Simulation summary

Q: What does r2SCAN give for phosphorus on W sites in the tetragonal WSi2(110) / Ti-terminated TiN(111) coincidence interface (on the most strongly compressed W site, 0.71 nm²/solute, 4:9 matched surface cells, rotated 0.2°, TiN strained by 1.2%/0.4%) (remark: not checked against measurements; an idealized interface, with no sites tried inside the TiN)?
A: The solute segregation energy, referenced to a substitutional site in bulk WSi2 (negative values favour segregation) is -0.52 eV.

Task: estimate the r2SCAN result for an N vacancy near the interface of Si4O5N2 on Si(001) (0.6 Å into the Si from interface 1, at a site bonded to 3 Si) (remark: one site in one model; one charge is only metastable; the carrier is trapped on other atoms nearby; the same calculation in HSE06 missed its lab check).
Answer: E(+1/0) − EV, with EV of Si -0.14 eV

Task: estimate the transition-state theory on optB88-vdW//r²SCAN+rVV10 result for tetrakis(dimethylamido)hafnium adsorbed on a full inhibitor layer of bis(dimethylamino)dimethylsilane (bound by SiMe2(NMe2)2 + H* → SiC4H12N* + C2H7N; 3.1 per nm²), less one molecule per cell, on OH-terminated amorphous Ta2O5 (4.7 OH nm⁻²) (supercell area 1.27 nm², p_gas = 10 Pa) (remark: not checked against measurements; one patch of a glass that a learned potential made; the slab has a lower form; with estimated vibrations).
Answer: log10(equilibrium coverage) of the molecularly adsorbed species at 250 °C, as a fraction of sites and with reactions neglected -5.4

Q: What does CCSD(T)//ωB97X-D3(BJ) give for electron-impact cracking of Ta(O)H2 gas to Ta(O)H⁺ + H + 2e⁻ (remark: not checked against measurements; some of this molecule's thresholds have a large triples correction; a ground state's spin is unsure)?
A: The thermodynamic energy threshold E_thr at 0 K is 10.94 eV.

Task: estimate the HISS result for Cl on O's site in amorphous In-Ga-Zn oxide (In:Ga:Zn = 1:2:1) (at an O site originally bonded to Zn at 1.93 Å, Zn at 1.94 Å, Zn at 2.01 Å, Ga at 2.02 Å) (remark: a learned potential made the glass; not checked against measurements; one site in one model).
Answer: (-1/+1) thermodynamic transition level below the conduction band edge -0.97 eV

Task: estimate the LC-ωPBE-D3(BJ)/SMD//B3LYP-D4 with no outer waters result for the aqueous conversion of [Hg(NO3)(H2O)5]⁺ (octahedral, singlet, ligand bound by 1 O) to [Hg(NO3)(H2O)4]⁺ (octahedral, singlet, ligand bound by 2 O) (balanced by liquid water; ligand, in any protonation state: nitrate) (remark: not checked against measurements).
Answer: standard Gibbs free energy change at 25 °C -12.5 kJ/mol

Q: What does HSE06 give for a Co_i center in wurtzite gallium nitride (charge +1, spin 1, about C3v symmetry, nucleus: Ga with 4 N at 1.94 to 1.96 Å, 3.81 Å from the atom with the most spin, mean of 3 alike) (remark: the isotropic part lacks core polarization)?
A: The ⁶⁹Ga isotropic hyperfine coupling is -0.84 MHz and the ⁶⁹Ga anisotropic hyperfine parameter b (A∥ = a + 2b) is -0.32 MHz.

Task: estimate the ωB97M-V//r²SCAN+rVV10 result for tetramethylethylenediamine adsorbed on α-cristobalite SiO2(101) with 4.9 single silanols per nm² (molecular adsorption, coverage 0.61 nm⁻²) (remark: the same calculation in r2SCAN+rVV10 missed its lab check).
Answer: ΔE_ads (negative means binding) -1.30 eV